HSE06 gives a Si vacancy near the interface of SiO2 on 4H-SiC(11-20) (at a depth of 6.8 Å in the 4H-SiC from interface 2, site bound to 4 C) (remark: one site in one model; the defect moves or rebonds away from this site; this method missed its lab check) an E(+1/0) − E_V, with E_V of amorphous SiO2 of 4.16 eV, an energy from the +1/0 transition level up to the amorphous SiO2 CBM of 3.31 eV, an ε(0/-1) − E_VBM, 4H-SiC of 2.10 eV, a thermodynamic charge-transition level ε(0/-1) below the conduction-band minimum of 4H-SiC of 1.04 eV, an E(0/-1) − E_V, with E_V of amorphous SiO2 of 4.23 eV and an energy from the 0/-1 transition level up to the amorphous SiO2 CBM of 3.24 eV.

HSE06 gives an O vacancy near the monoclinic-HfO2(001)/amorphous-SiO2 interface (0.6 Å from interface 1 in a-SiO2, coordinated by 1 Hf and 1 Si) (remark: one site in one model; a metastable level; this method missed its lab check) an E(+1/0) − E_V, with E_V of amorphous SiO2 of 3.93 eV and an energy from the +1/0 transition level up to the amorphous SiO2 CBM of 3.54 eV.

HSE06 predicts that oxygen vacancy near the a-SiO2/a-InGaZnO4 interface (model 2) (0.5 Å from interface 1 in a-InGaZnO4, coordinated by 1 In, 1 Si and 1 Zn) (remark: one site in one model; one charge is only metastable; the glass itself may hold the carrier; includes a wider rearrangement of the stack; not converged with the cell's size; a lower structure may be missing; this method missed its lab check) has an E(+2/0) − E_V, with E_V of amorphous SiO2 of 4.26 eV and an energy from the +2/0 transition level up to the amorphous SiO2 CBM of 3.21 eV.

HSE06 predicts that O-vacancy defect near the interface of an amorphous Al2O3 film on amorphous SiO2 (3-coordinated site (all Al) in amorphous Al2O3, 2.1 Å away from interface 2) (remark: one site in one model; a metastable level; the glass itself may hold the carrier; this method missed its lab check) has an E(-1/-2) − E_V, with E_V of amorphous SiO2 of 5.64 eV and an energy from the -1/-2 transition level up to the amorphous SiO2 CBM of 1.83 eV.

HSE06 gives a Si vacancy near the interface of SiO2 on Si(001) under 1.5% biaxial tension (2.1 Å on the Si side of interface 1, site bonded to 4 Si atoms) (remark: one site in one model; one charge is only metastable; the defect moves or rebonds away from this site; includes a wider rearrangement of the stack; a lower state of another sort isn't counted; this method missed its lab check) an E(-1/-2) − E_V, with E_V of amorphous SiO2 of 4.59 eV and an energy from the -1/-2 transition level up to the amorphous SiO2 CBM of 2.88 eV.

HSE06 predicts that an O vacancy near the interface of SiO2 on Si0.5Ge0.5(001) at the in-plane lattice constant of Si (2-coordinated site (all Si) in amorphous SiO2, 2.1 Å away from interface 2) (remark: one site in one model; one charge is only metastable; the defect moves or rebonds away from this site; this method missed its lab check) has an E(+2/0) − E_V, with E_V of amorphous SiO2 of 3.41 eV, an energy from the +2/0 transition level up to the amorphous SiO2 CBM of 4.07 eV, a +1/0 trap level above the Si0.5Ge0.5 valence band edge of -1.58 eV, a depth of the (+1/0) level below the Si0.5Ge0.5 conduction band minimum of 2.32 eV, an E(+1/0) − E_V, with E_V of amorphous SiO2 of 2.96 eV and an energy from the +1/0 transition level up to the amorphous SiO2 CBM of 4.51 eV.

HSE06 predicts that an O vacancy near the monoclinic-ZrO2(001)/amorphous-SiO2 interface (2-coordinated site (all Si) in amorphous SiO2, 4.9 Å away from interface 1) (remark: one site in one model; a metastable level; this method missed its lab check) has an E(+1/0) − E_V, with E_V of amorphous SiO2 of 1.80 eV and an energy from the +1/0 transition level up to the amorphous SiO2 CBM of 5.67 eV.